Calculated properties

| Crystal | Space group | System | Functional | Remark | Result |
|---|---|---|---|---|---|
| CH₃N(CH₂)CH₃* → CH₃N(CH)CH₃* + H* step on the (101) face of Al/Cu-terminated θ-CuAl₂ | - | - | rev-vdW-DF2 | not checked against measurements | reaction energy at infinite separation of the adsorbed species 0.51 eV |
| CH₃OH* dissociation to CH₂OH* + H* on PF₃/Mo(110) with 3.6 PF₃ species/nm² | - | 1.12 nm² cell | harmonic transition-state theory on RPBE//rev-vdW-DF2 | any barrier to entering the layer is left out | log10 of the probability of reaction per impinging gas molecule at 300 °C, provided the layer does not block it -7.7 |
| amorphous Al2O3 on bixbyite In2O3(001) | - | In atom (bonded to 5 O at 2.06 to 2.22 Å and 1 Cl at 2.45 Å; bonded to the added Cl; 4.0 Å into the bixbyite In2O3 from the interface) at an O vacancy with added Cl (charge +1; 2.5 Å into the bixbyite In2O3 from the interface) in a stack | HSE06 | one small model of the interface; includes a wider rearrangement of the stack | q_In (IAO, ground state) 1.16 e |
| zinc-blende GaAs | F4̄3m, no. 216 | (Ga_As + Va_As) complex, net spin 1 μB at charge 0 and 0 μB at charge -1, in a metastable form at charge -1 | r2SCAN | such values missed their lab check | PL FWHM (0 K, electron capture, initial charge 0) 0.12 eV; 0 K emission peak width (FWHM) for capture of a VBM hole by the -1 charge state 0.10 eV |
| the gas-phase reaction MoOCl4 + SiF(OSiH3)3 → MoOCl3F + SiCl(OSiH3)3 | - | second reactant: a molecular model of a fluoride; surface modeled: silica | ωB97M-V//ωB97X-D3(BJ) | not checked against measurements | reaction Gibbs free energy (T = 100 °C, p = 1 bar) 26.4 kJ/mol; reaction Gibbs free energy (T = 200 °C, p = 1 bar) 24.9 kJ/mol; reaction Gibbs free energy (T = 300 °C, p = 1 bar) 23.5 kJ/mol; reaction Gibbs free energy (T = 400 °C, p = 1 bar) 22.2 kJ/mol |
| α-Al₂O₃ | R3̄c, no. 167 | C_O center, net spin 1 μB at charge +5 and 0 μB at charge +4, in a metastable form at charge +4 | r2SCAN | it has rearranged away from the named sites; one charge is never the lowest (negative U); the same atoms are lower as another defect; an unsure charge correction; one charge would lose its carrier to a band; such values missed their lab check | ħΩ (charge +5, +5/+4 configuration coordinate) 50 meV; reorganisation energy λ for q = +4, starting at the q = +5 equilibrium geometry 2.25 eV; S (q = +4, from the q = +5 geometry) 33; ħΩ (charge +4, +5/+4 configuration coordinate) 63 meV; PL FWHM (0 K, electron capture, initial charge +5) 0.85 eV |
| exchange reaction SnCl₂(g) + SiH₂I₂(g) → SnClI(g) + SiH₂ClI(g) | - | - | transition-state theory with Eckart tunneling on ωB97M-V//ωB97X-D3(BJ) | not checked against measurements | log₁₀[k∞(100 °C)/(cm³ molec⁻¹ s⁻¹)] -20.8; log₁₀[k∞(200 °C)/(cm³ molec⁻¹ s⁻¹)] -19.7; log₁₀[k∞(300 °C)/(cm³ molec⁻¹ s⁻¹)] -18.9; log₁₀[k∞(400 °C)/(cm³ molec⁻¹ s⁻¹)] -18.3 |
| In/Y co-substituted AlN in the layered hexagonal phase, kept flat, with cation-site fractions of 16.7% and 16.7%, respectively | - | stress-free, one quasi-random Al32In8Y8N48 cell | PBEsol | not checked against measurements | energy difference from the wurtzite phase, E − E_wurtzite 221.0 meV per formula unit |
| hydroxylated (0001) slab of hexagonal La₂O₃ (OH coverage: 10.0 nm⁻²) | - | O atom (in C8H20N2OTa; bonded to H and Ta; accepting an H bond from O) of the adsorbed product of the step O-Ta(NtBu)(NEt2)2* + H2O → O-Ta(NtBu)(NEt2)(OH)* + HNEt2 (earlier: Ta(NtBu)(NEt2)3 binds at O-H and loses NEt2 as HNEt2), coverage 0.83 per nm² | r2SCAN ΔSCF on r2SCAN+rVV10 geometries | its lab check passed, but had no case like this; one of several forms of this termination; the surface is metastable, as it has a lower form; the substrate's O line converged slowly; the product may have lower forms; a little less sure, as it converged slowly | O 1s core-level shift with respect to the substrate line 3.28 eV; relaxation contribution to the O 1s chemical shift with respect to the substrate peak 1.51 eV |
| near-interface Si vacancy in SiO₂/Si₀.₇₅Ge₀.₂₅(110) with the Si₀.₇₅Ge₀.₂₅ strained to match Si | - | 8.7 Å into the Si0.75Ge0.25 from interface 1, at a site bonded to 4 Si, Fermi level at the VBM of Si0.75Ge0.25, against Si | HISS | one site in one model; the defect moves or rebonds away from this site; a nearby site is lower; its rebonding leaves an atom further out short of a bond; not converged with the cell's size; not checked against measurements | ΔEf, charge state -3 7.39 eV |
| amorphous In-Ga-Zn-O (In:Ga:Zn = 10:1:1) | - | O atom (bonded to 3 In and 1 Zn; 3.05 Å from the defect) at an O vacancy with one H 2.7 Å away (charge -1; as H on metal; the missing O was bonded to 3 In; the metals nearest to the vacant site are Ga at 1.6 Å, In at 2.1 Å, In at 2.1 Å, In at 2.2 Å and In at 3.9 Å) | r2SCAN | not checked against measurements; a learned potential made the glass; it may ionize in a larger cell; metals trap two of the electrons, and in HSE06 such forms are almost never as stable as charge +1; without the cell's charged background, about 0.2 eV higher per unit of positive charge; with the core hole its sign may differ | initial-state ΔBE(O 1s) vs. the O mean in the defect-free film 0.10 eV; ΔEB(O 1s, initial state) with respect to the same site in the defect-free cell -0.01 eV |
| reaction of one gaseous RuCl₄ with 2 gaseous H₂O to give solid ruthenium plus one gaseous O₂ and 4 gaseous HCl | - | - | CCSD(T) with measured sublimation enthalpies | - | ΔH(298 K) of reaction 2.10 eV |
| hafnon (HfSiO₄) | - | (Al_Si + Ti_Hf) complex, in its lowest form at each charge | DD-r2SCAN | not checked against measurements | V_rel (q = -1, EF = VBM) -1.8 Å³; relaxation volume for q = -1, EF at the CBM -5.7 Å³; biaxial strain coefficient of the formation energy ((001) plane, tensile strain positive) in charge state -1, Fermi energy at the valence-band maximum 137 meV/%; strain sensitivity of the defect formation energy under [100] uniaxial tensile stress, signed minimum over orientations (q = -1, Fermi level at VBM) 62 meV/%; max. dE_f/dε over orientations (uniaxial stress ∥ [100], tensile ε > 0, q = -1, EF = E_VBM) 68 meV/% |
| Si₂CN₄ | Aea2, no. 41 | Zn_C center | HSE06 | - | r_min(Zn–N), charge state q = +2 1.91 angstrom; Zn off-site displacement, q = +2 1.64 angstrom; r_min(Zn–N), charge state q = +1 1.88 angstrom; Zn off-site displacement, q = +1 1.52 angstrom; r_min(Zn–N), charge state q = -1 1.76 angstrom; Zn off-site displacement, q = -1 0.65 angstrom |
| interstitial H near the orthorhombic Hf₀.₅Zr₀.₅O₂(100)/amorphous Al₂O₃ interface | - | 2.1 Å into the amorphous Al2O3 from interface 2, bonded to 1 O at charge +1, bonded to 1 Al at charge -1 | r2SCAN | one site in one model; shallow levels aren't counted | lowest-energy charge state with the Fermi level at the valence-band maximum of orthorhombic Hf₀.₅Zr₀.₅O₂ 1 e; equilibrium defect charge state for EF at the orthorhombic Hf₀.₅Zr₀.₅O₂ CBM -1 e |
| lone gallium adatom on suspended monolayer 1H-MoTe₂ with a molybdenum monovacancy | - | - | HSE06+rVV10 on r2SCAN+rVV10 geometries | the same calculation in r2SCAN+rVV10 missed its lab check; the highest hop lies on one face, not in the crossing | saddle-point energy for permeation relative to the free atom -2.05 eV; ΔETS for passing through the sheet (ref. adatom on pristine sheet) -0.41 eV |
| amorphous In-Ga-Zn-O (In:Ga:Zn = 1:3:6) | - | O atom (bonded to 2 Ga and 2 Zn; 2.62 Å from the defect) at an O vacancy holding one H (charge +1; as H on metal; the missing O was bonded to 1 Ga and 3 Zn; nearest metals Ga at 1.8 Å, Zn at 2.0 Å, Zn at 2.3 Å, Zn at 2.8 Å and Ga at 3.4 Å) | r2SCAN | not checked against measurements; a learned potential made the glass; without the cell's charged background, about 0.2 eV higher per unit of positive charge; with the core hole its sign may differ | initial-state ΔBE(O 1s) vs. the O mean in the defect-free film 0.14 eV; ΔEB(O 1s, initial state) with respect to the same site in the defect-free cell 0.18 eV |
| amorphous oxide of In and Zn in the atomic ratio 5:1 | - | O atom (neighbours In at 2.04 Å (which has 3 O), In at 2.07 Å (6 O), In at 2.17 Å (6 O); 4.67 Å from the defect) at an O vacancy holding one H (charge 0; as H on metal; the missing O was bonded to 4 In; nearest metals In at 1.8 Å, In at 2.4 Å, In at 2.7 Å, In at 2.7 Å and Zn at 3.4 Å) | r2SCAN | not checked against measurements; a learned potential made the glass; it may ionize in a larger cell; this form is never the stable one in HSE06 | ¹⁷O isotropic hyperfine coupling constant -31.6 MHz; ¹⁷O hyperfine tensor eigenvalue closest to zero -20.0 MHz; intermediate-magnitude principal value of the ¹⁷O hyperfine tensor -20.0 MHz; ¹⁷O hyperfine coupling Azz (largest-magnitude principal value) -54.9 MHz |
| reaction Hf(CH3)2Cp2* → Hf(CH2)(CH3)Cp2* + H* on Hf/N-terminated HfN(100) | - | - | optB88-vdW//rev-vdW-DF2 | the same calculation in rev-vdW-DF2 missed its lab check; an adsorbed state has a lower form, perhaps behind a barrier; the barrier may be too low, as DFT didn't follow the whole path | Ea from the adsorbed reactant 1.14 eV |
| wurtzite GaN | P63mc | Li on Ga's site next to interstitial F, charge -2, spin 1/2, about Cs symmetry, nucleus: Ga with 4 N at 1.93 to 1.98 Å, 1.93 Å from the atom with the most spin, mean of 2 alike | HSE06 | - | nuclear quadrupole coupling constant (NQCC) of gallium-69 20.3 MHz; quadrupolar asymmetry parameter ηQ 0.74; spin-up minus spin-down electron count in the atom's Voronoi cell -0.007 electrons; atomic s spin population ρs (PAW sphere) -0.005 electrons; site-projected net spin of p character (PAW sphere) -0.010 electrons; atomic d spin population ρd (PAW sphere) 0.004 electrons |
| amorphous oxide of Ga and Zn in the atomic ratio 2:1 | - | O atom (bonded to 2 Ga and 1 Zn; 2.65 Å from the defect) at an O vacancy holding two H (charge +2; as one H on metal and a hydroxyl; the missing O was bonded to 2 Ga and 2 Zn; nearest metals Ga at 1.9 Å, Zn at 1.9 Å, Ga at 2.4 Å, Zn at 2.5 Å and Zn at 3.3 Å) | LAK on r2SCAN geometries | such values missed their lab check; a learned potential made the glass | NQCC C_Q for ¹⁷O 4.59 MHz |
| hexagonal 4H-SiC(112̄0), initially bare, with H adsorbed at 3.7 per nm² | - | reaction 1/2 H2(g) → H(surface), 1.07 nm² cell | HSE06//r2SCAN+rVV10 | r2SCAN+rVV10 missed its lab check on metals | coverage-averaged reaction energy, 0 → this coverage -1.28 eV; mean energy of reaction for raising the coverage from 1.9 per nm² to this value -1.29 eV |
| Ni(Me-amd)2 adsorbed on Al-terminated Ni2Al3(10-11) | - | Me-amd: N,N'-dimethylacetamidinate | RPBE//rev-vdW-DF2 | the same calculation in rev-vdW-DF2 missed its lab check; some starts fell apart, so it may be short-lived | adsorption energy E_ads (negative = bound) -3.20 eV; E_f (vs. Ni(s), CH₄(g), NH₃(g), H₂(g)) 8.89 eV |
| ferroelectric orthorhombic HfO₂ | - | (Ti_Hf + Hᵢ) complex, in its lowest form at each charge | HSE06 | not checked against measurements | V_rel (q = +1, EF = VBM) -3.1 Å³; relaxation volume for q = +1, EF at the CBM -1.7 Å³; biaxial strain coefficient of the formation energy ((001) plane, tensile strain positive) in charge state +1, Fermi energy at the valence-band maximum 82 meV/%; strain coefficient of the formation energy for uniaxial stress along [100], tension positive, charge state q = +1, EF = VBM -2 meV/% |
| HfZrO4 | Pc | Mn on Hf's site, polar orthorhombic phase, Hf and Zr in alternate (001) planes, charge -1, spin 2, about C1 symmetry, nucleus: Hf with 7 O at 2.04 to 2.28 Å, 3.69 Å from the atom with the most spin, mean of 2 alike | HSE06 | - | spin-up minus spin-down electron count in the atom's Voronoi cell 0.002 electrons; atomic d spin population ρd (PAW sphere) 0.003 electrons |
| reaction Al(iPr-amd)(CH3)* → Al(CH3)* + iPr-amd* on Al/Cu-terminated η2-CuAl(001) (axes b < c < a) | - | iPr-amd: N,N'-diisopropylacetamidinate | r2SCAN+rVV10//rev-vdW-DF2 | the same calculation in rev-vdW-DF2 missed its lab check; the barrier may be far too high, as the path may not begin at the reactant's lowest pose | Ea from the adsorbed reactant 1.54 eV |
| ordered Mg₀.₂₅Zn₀.₇₅Se | P4̄3m, no. 215 | P_Zn center, an ordered alloy | r2SCAN | - | r_min(P–Se), charge state q = +3 2.26 angstrom; P off-site displacement, q = +3 0.04 angstrom; r_min(P–Se), charge state q = 0 2.45 angstrom; P off-site displacement, q = 0 0.65 angstrom; r_min(P–Zn), charge state q = -1 2.39 angstrom; P off-site displacement, q = -1 0.87 angstrom |
| Cl-covered Si(001)-2×1 | - | band of the Ge-Si stretch of Si bonded to three Cl and Ge (mixed with the symmetric Si-Cl stretch of Cl bonded to Si; skeletal bend at Si bonded to three Cl and Ge; one mode per cell) at the reacting site after the step SiCl2(g) + Cl* → SiCl3* (at a surface Ge atom next to Si), 2.4 nm² cell | r2SCAN+rVV10 | the product may have lower forms | harmonic frequency 324 1/cm |
| Mo2C | Pbcn | Mn migration by the vacancy mechanism, on Mo's site, paired with a vacancy of Mo, axes a < c < b | r2SCAN | this method missed its lab check; a lower path may be missing | activation energy of diffusion at a fixed vacancy concentration 2.42 eV |
| sixfold-coordinated site on ScF₃(100) | - | reaction Sc* + 3 F* + 3 Si(CH3)3(OCH3)(g) → Sc vacancy + Sc(OCH3)3(g) + 3 SiF(CH3)3(g) at a top Sc atom (originally bonded to 6 F), 1.62 nm² cell | ωB97M-V//r2SCAN+rVV10 | r2SCAN+rVV10 missed its lab check on which materials etch; includes a rearrangement of the surface; the vacancy's form may be peculiar to r2SCAN+rVV10 | overall reaction energy per atom removed 4.64 eV |
| amorphous In-Zn oxide (In:Zn = 1:5) | - | O atom (neighbours Zn at 1.97 Å (which has 4 O), Zn at 1.98 Å (5 O), Zn at 2.07 Å (4 O), In at 2.16 Å (5 O); 2.86 Å from the defect) at an O vacancy (charge +2; the missing O was bonded to 2 In and 2 Zn; nearest metals In at 1.8 Å, Zn at 2.2 Å, Zn at 2.5 Å, In at 2.9 Å and Zn at 3.2 Å) | LAK with a full core hole on r2SCAN geometries | such values missed their lab check; a learned potential made the glass | O K-edge absorption onset shift relative to the same atom without the defect -1.86 eV; defect-induced shift of the same atom's O K-edge absorption centroid -0.01 eV |
| first intermediate in the aqueous cleavage of the Ge-Si bond of Ge(OH)-Si at a corner of a ten-atom cage cut from silicon and capped with H, as on a (111) face, with Si elsewhere (a cluster model of SiGe) by OH⁻ | - | 3 further explicit waters, etchant at 1 mol/L, associative path; at this point: adduct | ωB97M-V/SMD//B3LYP-D4 | - | Ge-Si WBO (bond to leaving group) 0.94; IAO net charge q(Ge) of the central atom 0.53 e; IAO charge on the leaving Si 0.23 e |